First-principles data

## Pd2Al3 (No. 164), freestanding 1.17-nm-thick (10-10)-oriented thin film, 10-atomic-layer slab with two Al-terminated surfaces
PBEsol on rescaled r²SCAN geometries results
N(EF): 0.251 states/(eV atom)

## reaction SiH3Cl* → SiH2Cl* + H* on Ni/Si-terminated NiSi(111) precovered with 1.9 (EtCp) per nm², supercell area of 1.54 nm²
optB88-vdW//rev-vdW-DF2 results
remark: not checked against measurements; an adsorbed state may be short-lived
surface reaction energy ΔE, each adsorbate in its own cell: -1.26 eV

## aqueous oxidation of the Si-Si bond of SiF3-SiH2PH2 (a cluster model of phosphorus-doped silicon) by H2O2, 1 M etchant, +3 explicit H2O, multi-step oxidation
B3LYP-D4/C-PCM results
remark: this method missed its lab check
ΔG at 25 °C from the lower to the upper of the two points defining the ωB97M-V barrier: 41.4 kJ mol⁻¹

## gaseous NaC8F6H6NO, the monomer of Na4(C8H6F6NO)4 (C8H6F6NO has SMILES C=CCN=C(C=C([O-])C(F)(F)F)C(F)(F)F), from the crystal with space group P21/c, 4 formula units per primitive cell, an ordered model of a disordered crystal
rev-vdW-DF2 results
total dipole moment μ_tot: 8.54 D

## non-crystalline Ga-Zn oxide of metal composition Ga:Zn = 1:2, O atom (bonded to 4 Zn at 1.96 to 2.06 Å), non-defective cell, melt-quench realization 3
HSE06 on r²SCAN geometries results
remark: such values missed their lab check; a learned potential made the glass
¹⁷O quadrupolar coupling constant C_Q: 3.01 MHz

## GaAl3P4 (No. 215), Ni_i, ordered alloy
DD-RSH-CAM results
remark: a lower state may be missing; this method missed its lab check on levels
zero-phonon line for electron capture in charge state +2: 1.73 eV
lattice relaxation energy for electron capture by the +2 charge state: 0.19 eV
average vibrational quantum for electron capture by a centre of charge +2: 41 meV
lower limit on the Huang–Rhys factor for electron capture by a center of charge +2: 4.7
classical activation energy for non-radiative electron capture by a centre of charge +2: 3.04 eV
luminescence peak if a centre of charge +2 captures an electron radiatively: 1.53 eV

## F at the symmetric tilt GB in hcp Ru with boundary plane (20-21) and tilt axis [1-210], substituted for Ru, areal solute concentration 1.39 atoms/nm²
r2SCAN results
minimum F-Ru distance: 2.11 Å
Bader partial charge on the F solute: -0.70 e
normal expansion relative to the clean grain boundary: -0.02 Å

## gas-phase dissociative ionization e⁻ + TeCl(NMe2) → TeCl + NMe2⁺ (rearranged) + 2 e⁻
r²SCAN-D4//ωB97X-D3(BJ) results
remark: not checked against measurements
thermochemical threshold at 0 K: 7.78 eV

## 4H-silicon carbide, Sc_Si-C_i, at the k site of Si, total magnetic moment 0 μ_B for q = +1 and 1 μ_B for q = 0
HSE06 results
ε(1+/0) − Ev: 1.59 eV
Ec − ε(1+/0): 1.55 eV

## conversion of adsorbed 1,5-cyclooctadiene into cyclo[CH2CH2CHCHCH2CHCHCH]* and H* on Pt(111), cod: 1,5-cyclooctadiene
rev-vdW-DF2 results
remark: not checked against measurements
surface reaction energy ΔE, each adsorbate in its own cell: -0.33 eV

## amorphous In2O3, O atom (of those within 4 Å) whose 1s level changes most at an O vacancy holding one H (charge +1)
r²SCAN ΔSCF results
remark: not checked against measurements; a learned potential made the glass; some sites include a lasting rearrangement of the glass
site-to-site variation (1σ) in the O 1s core-level shift across 21 sites: 0.31 eV

## substitutional Al on the Si site near the interface of SiO2 on the polar faces of Al0.25Ga0.75N, a-SiO2, 5.9 Å from interface 1 on metal-polar Al0.25Ga0.75N(0001), site with 4 O neighbours
HSE06 results
remark: one site in one model; involves a charge at which the stack's own anions bond to each other; this method missed its lab check; includes rebonding
configuration coordinate displacement ΔQ for the +1/0 transition: 6.1 amu^½ Å

## bulk GaAs (F-43m) in which 3.12% of the gallium sites are occupied by lead (impurity density 6.9×10²⁰ cm⁻³), without spin-orbit coupling, periodic arrangement of neutral dopant atoms, undoped bulk r2SCAN cell dimensions
LAK on r²SCAN geometries results
remark: not checked against measurements; its carriers are neither clearly free nor bound
magnetic moment per dopant atom: 0.93 Bohr magnetons
local magnetic moment of Pb: 0.13 Bohr magnetons
moment carried by the atoms neighbouring lead: 0.38 Bohr magnetons

## H3PO4-facilitated splitting of the Si(OH)3-OB(OH)2 cluster (borosilicate glass model) at its Si-O linkage by a water molecule in aqueous medium, 3 additional explicit H₂O, etchant at 1 mol L⁻¹, associative reaction path
LC-ωPBE-D3(BJ)/SMD//B3LYP-D4 results
remark: this method missed its lab check
Gibbs free energy change from the separated reactants to the product complex at 25 °C: 19.8 kJ mol⁻¹

## c-boron arsenide, Sb_B, most stable configuration of each charge state
HSE06 results
remark: not checked against measurements
isotropic elastic dipole in charge state +1 with the Fermi level at the VBM (positive for lattice expansion): 22.8 eV

## monoclinic hafnium oxide (No. 14), Ba_Hf-F_O, charge 0, spin 1/2, on the O site with 3 Hf at a mean 2.08 Å, about C1 symmetry, nucleus: Hf with 7 O at 2.00 to 2.76 Å, 2.76 Å from the atom with the most spin
r²SCAN on HSE06 geometries results
remark: this charge is never the stable one
Voronoi spin population of the atom: -0.009 electrons

## non-crystalline Ga-Zn oxide of metal composition Ga:Zn = 5:1, O atom (bonded to 4 Ga at 1.87 to 2.20 Å), non-defective cell, melt-quench realization 4
HSE06 on r²SCAN geometries results
remark: such values missed their lab check; a learned potential made the glass; the sign means little, as η is near 1
¹⁷O quadrupolar coupling constant C_Q: -3.19 MHz

## first transition state in aqueous cleavage of the Si-Ge bond of SiH3-GeH3 (cluster model of SiGe) by HF2⁻ with NH4⁺, 3 further explicit waters, etchant at 1 mol/L, its parts already together, associative path; at this point: Si-F forms and 2 H transfers
B3LYP-D4/C-PCM results
silicon–germanium separation along the bond to the leaving group: 2.453 Å
absolute value of the imaginary frequency: 164 cm-1
interatomic distance r(Si-F) for the developing bond: 2.148 Å
bond angle between the attacking and departing groups: 179 °

## ferroelectric o-phase (Pca21) HfO2 (001) layer between two grounded W (110) contacts, 8 cation planes thick, bcc W strained to fit the film, abrupt single-domain model, polarization counted from cubic fluorite, with 1 O added for each outermost cation at its top interface, polarized away from the top interface
TASK on r²SCAN+rVV10 geometries results
remark: not checked against measurements
out-of-plane E-field in the film (negative if depolarizing): 0.7 MV/cm

## amorphous In-Ga oxide (In:Ga = 1:5), O atom (neighbours Ga at 1.84 Å (which has 4 O), Ga at 1.85 Å (5 O), In at 2.24 Å (5 O)), defect-free, quenched sample 3, 1 eV broadening, energy scale calibrated to ZnO's measured peak
LAK with a full core hole on r²SCAN geometries results
remark: such values missed their lab check; a learned potential made the glass
O K-edge NEXAFS peak position (5th of 5): 544.6 eV

## SnO2 (P42/mnm) with Br on 1.04% of the O sites (5.7×10²⁰ cm⁻³), periodic array of neutral dopants, at the undoped r2SCAN lattice, site symmetry mm2, no spin-orbit coupling
TASK on r²SCAN geometries results
remark: not checked against measurements; another form is close in energy, and other methods may prefer it
EF − EC (undoped host with the same number of electrons in jellium): 0.829 eV

## gaseous Cu(NH3)⁻, in loosely held pieces, anion of: amminecopper
ωB97M-V//ωB97X-D3(BJ) results
multiplicity of the electronic ground state: 1

## amorphous La2Si2O7, reaction Si-O + HF → Si-F + H-O of one molecule with one Si-O bond, at one 1.63 Å bond picked for a low transition state, with the attacked Si bonded to 4 O, and the leaving O to 1 Si and 2 La at angles of 94° and 133° to the bond
r²SCAN+rVV10 results
remark: a learned potential made the glass; other bonds change too; the molecule splits at another bond first; the attacked bond doesn't fully break
zero-point vibrational energy correction to the reaction energy (isolated molecule and bare glass as reactants): 0.11 eV

## zinc-blende GaAs (F-43m), interstitial S, in the lowest form on its migration path
HSE06 results
remark: the same calculation in r2SCAN missed its lab check
defect relaxation volume for q = 0: 23.1 Å3